Calculated properties

According to r2SCAN meta-GGA, a (11$\bar{2}$0)-oriented surface of La$_{2}$GaAlO$_{6}$ [R$\bar{3}$, no. 148] (against: InP) has an E$_{vac}$ − E$_{VBM}$ (semilocal DFT) of 6.75 eV and a CBM depth below vacuum (semi-local functional) of 2.02 eV.
At the DFT (PBEsol) level, ScOsSi [P-62m] shows a magnetic moment per atom of 0.00 μ_B/atom.
At the r2SCAN meta-GGA level, zinc metaborate [Pc, No. 7] shows a ΔE$_{f}$ of -2.30 eV atom⁻¹.
At the r2SCAN, averaged at 300 K level, ThW2O8 [P-3m1] shows a mean hole effective mass m$_{h}$* of 5.20 m_e.